Computed values

Calculations on the initial uptake of bis(cyclopentadienyl)dimethylhafnium with no inhibitor on natively oxidised molybdenum (modelled by amorphous MoO3 with 4.1 OH per square nanometre) against amorphous SiO2 with 4.1 OH per square nanometre (10 Pa precursor partial pressure) with transition-state theory on r²SCAN+rVV10 (no better than guessing on published processes) (remark: this method missed its lab check on sticking probabilities; first steps on ideal surfaces, not a film's selectivity; one patch of a glass that a learned potential made; the slab has a lower form; this approach missed its lab check on selectivity; uptake on oxidised Mo may be too high) yield a log10 of the uptake rate on oxidised Mo over that on SiO2 (150 °C) of 0.0, a log10 of the uptake rate on oxidised Mo over that on SiO2 (250 °C) of 0.0 and a log10 of the uptake rate on oxidised Mo over that on SiO2 (350 °C) of 0.3.